Calculated properties

| crystal | space group | method | remark | ΔE_mix vs. Pban HfZrO4 and Pban TiZrO4 [meV per atom] |
|---|---|---|---|---|
| tetragonal ordered Hf0.25Ti0.25Zr0.5O2 | P-42m | vdW-DF-cx | doubtful: it includes the strain energy of another functional's geometry | -9.796 |